Simulation summary

With vdW-DF2, we obtain for FePt₂Pd₆ (C2/m) (+3% shear strain between [001] and [010]) a theoretical VBM–CBM gap of 0.00 eV.
Calculations on PbSiO3 (Pm-3m) with PBEsol yield a theoretical Eg^dir of 3.098 eV.